single Ru_ad on clean Al2O3(0001) (α phase), unreacted with the surface
functional: rev-vdW-DF2
remark: the same calculation in r2SCAN+rVV10 missed its lab check
binding energy against the free atom (positive if bound): 2.04 eV

stack of MoS2, WS2 and WS2 (bottom to top) in AbA BaB CbC stacking, site order bottom to top, uppercase = anion, coherently strained layers
functional: rev-vdW-DF2 with spin-orbit coupling
remark: not checked against measurements
valence band maximum relative to the vacuum above (at Γ): -5.403 eV
share of the valence band maximum on layer 1 from the bottom: 16 %
share of the valence band maximum on layer 2 from the bottom: 62 %
share of the valence band maximum on layer 3 from the bottom: 22 %
conduction band minimum relative to the vacuum above (at 0.53 of the way from Γ to K): -4.350 eV
share of the conduction band minimum on layer 1 from the bottom: 39 %

Sc-substituted wurtzite GaN (33.3% of all cation sites) with substitution limited to every second c-plane cation layer, Ga32Sc16N48 periodic cell, no epitaxial constraint, relaxed lattice
functional: HSE
remark: this method missed its lab check
theoretical band gap (counting any defect levels): 3.5 eV

isolated system of one neutral selenium atom and one neutral gold atom, lowest electronic state found, head-on collision, vs. center-of-mass energy
functional: scalar-relativistic PBE0
remark: not checked against measurements
distance of closest approach (at 1000 eV): 0.691 Å
distance of closest approach (at 3000 eV): 0.509 Å

Y/H co-substituted polar orthorhombic Hf0.5Zr0.5O2, Y at 3.12% of the cation sublattice and H at 1.56% of the anion sublattice, fully relaxed, one Zr16Hf15YO63H special quasirandom structure (SQS), single-domain, x_1 along the long axis and x_3 along P, with P referenced to fluorite
functional: GGA-PBEsol
remark: not checked against measurements
elastic constant C11: 371 GPa
elastic constant C22: 382 GPa
elastic constant C33: 372 GPa
elastic constant C23: 128 GPa
elastic constant C13: 115 GPa
elastic constant C12: 148 GPa

gas-phase reaction Sr(C5Me5)2 + HF → Sr(C5Me5)F + C5Me5H
functional: r²SCAN-D4//PBE0-D3(BJ)
remark: not checked against measurements; the saddle lies below the separated products; the reactants first form a complex; the barrier from the reactants' complex may be much higher
activation enthalpy at 298 K (one step, from separated reactants): -70.7 kJ/mol

Cu substituting for Al at the coincidence interface of Al-terminated θ-CuAl2(001) with O-terminated α-quartz SiO2(0001), substituting on the most compressed Al site, one antisite atom per 1.08 nm², matched at 3:5 surface cells, rotated by 15°, SiO2 strained by 3.5% and -0.4%
functional: r²SCAN
remark: not checked against measurements; an idealized interface, with no sites tried inside the SiO2; the partner has distorted; a lower structure may exist
segregation energy from a substitutional site in bulk CuAl2 (negative if bound): -0.46 eV

NdAlO3 in its ilmenite form, R-3 symmetry, under stress-free conditions
functional: r²SCAN+rVV10
remark: not checked against measurements; the ilmenite-type cell's phonons weren't tested
shortest lattice constant: 5.271 Å
middle lattice constant: 5.271 Å
longest lattice constant: 14.916 Å
volume per formula unit: 59.82 Å³
largest displacement from an ideal site: 0.18 Å

the aqueous cleavage of the Si-C bond of SiF3-CH3 (a cluster model of a low-k organosilicate) by HF2⁻, 4 further explicit waters, etchant at 1 mol/L, associative path
functional: ωB97M-V/C-PCM//B3LYP-D4
remark: this method missed its lab check
Gibbs energy of the reactant complex relative to the separated reactants (25 °C): 35.2 kJ/mol
Gibbs energy of the first transition state relative to the separated reactants (Si-F forms, 25 °C): 37.5 kJ/mol
Gibbs energy of the first intermediate relative to the separated reactants (adduct, 25 °C): 3.0 kJ/mol
Gibbs energy of the second transition state relative to the separated reactants (Si-F forms and H transfer, 25 °C): 29.1 kJ/mol
Gibbs energy of the second intermediate relative to the separated reactants (adduct, 25 °C): 33.0 kJ/mol
Gibbs energy of the third transition state relative to the separated reactants (Si-C breaks and 3 H transfers, 25 °C): 113.1 kJ/mol

cleavage of adsorbed cyclo[CH(SiCl3)CHCHCHCH] into adsorbed cyclopentadienyl and adsorbed SiCl3 on the Si-terminated Mo3Si(110) surface
functional: harmonic transition-state theory on optB88-vdW//rev-vdW-DF2
remark: the same calculation in rev-vdW-DF2 missed its lab check on barriers
log10 of the forward rate constant in s⁻¹ (200 °C): 7.8
log10 of the forward rate constant in s⁻¹ (300 °C): 8.7
log10 of the forward rate constant in s⁻¹ (400 °C): 9.3
log10 of the backward rate constant in s⁻¹ (300 °C, per site at unit coverages): -1.8
log10 of the reaction probability per collision from the gas (300 °C): -2.2

zinc-blende Si0.5Ge0.5 (space group F-43m), B_Si–V_Ge pair, ordered alloy, total magnetic moment 0 μB for q = -1 and 1 μB for q = -2
functional: HISS
remark: the same atoms are lower as another defect; the spin is unsure; a lower electronic state was found; the pair isn't bound at some charges; such values missed their lab check
vertical photoionization energy (electron release from charge -2): 0.44 eV
vertical emission energy if radiative (hole capture at charge -2): 0.91 eV

oxygen vacancy in TiN(001)/monoclinic HfO2(010)/TiN(001) capacitor stack with 7.5 nm⁻² of additional oxygen, 4.6 angstrom from the electrode's outer atomic plane at interface no. 1, inside monoclinic HfO2, bonding partners 4 Hf, 9.4×10¹³ per square centimetre
functional: LAK
remark: one site in one model; only metastable here
charge state at the electrode's Fermi level: 1 e
number of Bader electrons that the electrode gains from the defect: 0.38

gas-phase dissociative ionization e⁻ + BCl3(NHMe2) → BCl2(NHMe2)⁺ + Cl + 2 e⁻
functional: r²SCAN-D4//ωB97X-D3(BJ)
remark: not checked against measurements
thermochemical threshold energy at 0 K: 10.16 eV

rocksalt MgO with 2 Mg replaced by Be in a supercell of 16 formula units, one quasi-random cell, (111) film clamped to the lattice of TiN, space group P1, pseudocubic axes a ≤ b ≤ c, single domain at 0 K and fixed strain
functional: GGA-PBEsol
remark: the same calculation in r2SCAN+rVV10 missed its lab check; r2SCAN+rVV10 misses the rise in permittivity seen in real (Be,Mg)O films
mean static permittivity: 10.4
static permittivity normal to the film: 10.2
static permittivity along a: 10.1
static permittivity along b: 10.2
static permittivity along c: 11.0

MnCl2 bulk phase (space group R-3m), etch reaction MnCl2(s) + CH4(g) → MnCl(CH3)(g) + HCl(g)
functional: ωB97M-V//r²SCAN+rVV10
remark: only r2SCAN+rVV10 has a lab check's verdict
overall reaction energy per atom removed: 4.52 eV

dissociation step Zn(C2H5)(a) → Zn(a) + C2H5(a) on nickel (111)
functional: rev-vdW-DF2
remark: this method puts whole depositions too far uphill
reaction energy (each species adsorbed separately): 0.03 eV

ordered Hf0.5Zr0.5O2 (space group Pc), C_O–H_i pair, polar o-phase, alternating Hf/Zr (001) layers, q = -3, 4-coordinate O site, defect point group C1
functional: PBEsol at r²SCAN's lattice
remark: the structure may be metastable in r2SCAN
bond length H-Zr (at the defect): 1.984 Å
mean distance from C to 2 Zr neighbours (for the defect's C): 2.107 Å

O⁻ production by DEA to gas-phase RuOBr4 with RuBr4 as the neutral fragment
functional: B2GP-PLYP-D3(BJ)//ωB97X-D3(BJ)
remark: not checked against measurements
thermochemical threshold energy at 0 K: 2.50 eV

pristine (-111) facet of m-HfO2, one impact of a neutral 5 eV O atom, incident along the normal, aimed at a point 0.1 Å from the highest Hf atom, on a line that passes 1.69 Å from O at the top and 0.10 Å from Hf 0.9 Å below the top, slab at 0 K
functional: r²SCAN molecular dynamics
remark: the total energy wasn't well conserved; one trajectory, not a mean
greatest recoil energy of any of the slab's O atoms: 1.30 eV
greatest recoil energy of any of the slab's Hf atoms: 1.58 eV

Pca2_1 Hf0.5Zr0.5O2:(La,Sc) with 6.25% La and 6.25% Sc on the cation sublattice and 3.12% charge-compensating V_O on the O sublattice, 0 GPa, Hf14Zr14La2Sc2O62 quasirandom supercell, single configuration
functional: GGA-PBEsol
remark: not checked against measurements; the polar phase is strongly distorted
mean optical permittivity: 5.23

aluminium nitride, Mg_Al–V_Al pair, in the lowest-energy configuration along its migration path
functional: HSE
remark: the pair may not be bound; a rival form or path lies close; not checked against measurements
relaxation volume (charge -4, Fermi level at the valence band top): 13.8 Å³
relaxation volume (charge -4, Fermi level at the conduction band bottom): -14.2 Å³

BN (space group F-43m), interstitial Na
functional: DD-RSH-CAM
remark: the carriers may be the host's own; a lower state may be missing; this method missed its lab check on levels
emission width at 300 K (hole capture at charge 0): 0.91 eV

Ba_Al substitutional defect at the 180° DW on (10-10) in wz-AlN, IDB* (zigzag) domain wall, total defect charge q = -1, one per 93 Å² of wall area, no bowing or kinks during wall motion
functional: r²SCAN+rVV10
remark: not checked against measurements
barrier for the same area of wall without the defect: 3.109 eV

thermal ALD of TiAl on Al-terminated γ-TiAl(110) from Ti(N(CH3)2)2Cl2, then AlH3(N(CH3)3), doses: 10 Pa for 2 s then 100 Pa for 10 s, with 5 s purges
functional: a mean-field microkinetic model on rev-vdW-DF2 (worse than guessing on published processes)
remark: this model missed its lab check; growth from the precursor alone may be false; the model has no sink for the precursor's carbon, so any that stays limits growth; some by-products' volatility is assumed; saturation is unsure, as dense layers rebuild the surface; growth, off the film's composition, with solid AlN favoured; the co-reactant alone keeps depositing its own metal; the cycles swing, perhaps falsely, and their mean is taken
net Al growth per cycle (400 °C): 3.2 atoms/nm²
net Ti growth per cycle (400 °C): 0.41 atoms/nm²